Formula & Space group & Theory & Remark & Formation energy per atom [eV/atom] \\
\hline
AgCuIn2Ni2 & P-6m2 & TM & doubtful: it includes the strain energy of another functional's geometry & 0.08 \\
Co5MoSi4 & P4/mmm & r2SCAN & doubtful & -0.32 \\